Simulation summary

rhombohedral SnSiGe₂ (R3m); DFT (LDA); density of states within about 0.2 eV of the Fermi level: 0.065 states/eV per atom